First-principles data

formula  symmetry  case  theory  shortest Cu–S separation, defect charge +1 [angstrom]  shortest Cu–S separation, defect charge -1 [angstrom]
Ge4SeS3  P-1  interstitial Cu, an ordered alloy  r2SCAN+rVV10  2.29  2.28